First-principles data

At the vdW-DF2 level, the (100) surface of Cu2Sb-type MnAlGe (P4/nmm) (5.8 Å film) shows an average DOS within approximately ±0.2 eV of the Fermi level of 0.820 states/eV per atom, a spin polarization around the Fermi energy of -23.06 % and a maximum spin magnetic moment on a single atom of 2.905 μB. At the r²SCAN level, In (I-43d) shows an average DOS within approximately ±0.2 eV of the Fermi level of 0.478 states/eV per atom. According to GGA-PBEsol, rocksalt NZr (001) (film 18.2 angstroms in thickness) has an average DOS within approximately ±0.2 eV of the Fermi level of 0.314 states/eV per atom. At the GGA-PBEsol level, tetragonal MnRbTe2 (100) (I-4m2) (film 6.5 angstroms in thickness) shows an average DOS within approximately ±0.2 eV of the Fermi level of 0.351 states/eV per atom, a spin polarization around the Fermi energy of 95.98 % and a maximum spin magnetic moment on a single atom of 3.970 μB. At the LDA level, the (100) surface of IrNiGaBi (Pmn21) (7.8 Å film) shows an average DOS within approximately ±0.2 eV of the Fermi level of 0.557 states/eV per atom. According to LDA, a (001) film of CHf (ca. 14 Å thick, outermost hafnium exchanged for niobium) has an average DOS within approximately ±0.2 eV of the Fermi level of 0.201 states/eV per atom. At the GGA-PBE level, trigonal IrRu (10-10) (P-3m1) (film 9.4 angstroms in thickness) shows an average DOS within approximately ±0.2 eV of the Fermi level of 1.327 states/eV per atom. According to GGA-PBE, orthorhombic INi2P (100) (Pmn21) (film 5.2 angstroms in thickness) has an average DOS within approximately ±0.2 eV of the Fermi level of 0.770 states/eV per atom. At the LDA level, a (11-20) film of CrNiTe2 (about 8 Å thick) shows an average DOS within approximately ±0.2 eV of the Fermi level of 0.781 states/eV per atom, a spin polarization around the Fermi energy of 27.32 % and a maximum spin magnetic moment on a single atom of 3.527 μB. At the r²SCAN+rVV10 level, trigonal AgAu2 (0001) (P-3m1) (film 21.1 angstroms in thickness) shows an average DOS within approximately ±0.2 eV of the Fermi level of 0.273 states/eV per atom. At the r²SCAN level, orthorhombic Si4TaW (010) (Cmmm) (film 15.9 angstroms in thickness) shows an average DOS within approximately ±0.2 eV of the Fermi level of 0.273 states/eV per atom. At the GGA-PBE level, L12 Au3Pd (111) (film 9.5 angstroms in thickness) (remark: doubtful) shows an average DOS within approximately ±0.2 eV of the Fermi level of 0.393 states/eV per atom. At the LDA level, hexagonal BCSc (11-20) (P63/mmc) (film 8.7 angstroms in thickness) shows an average DOS within approximately ±0.2 eV of the Fermi level of 0.404 states/eV per atom. According to GGA-PBE, the (100) surface of YNi2Si2 (I4/mmm) (7.9 Å film) has an average DOS within approximately ±0.2 eV of the Fermi level of 0.646 states/eV per atom. According to rSCAN, a (110) film of CuY (thickness ≈ 7 Å) has an average DOS within approximately ±0.2 eV of the Fermi level of 0.820 states/eV per atom. At the r²SCAN level, a (10-10) film of PtSn (ca. 7 Å thick, outermost tin exchanged for indium) shows an average DOS within approximately ±0.2 eV of the Fermi level of 0.375 states/eV per atom.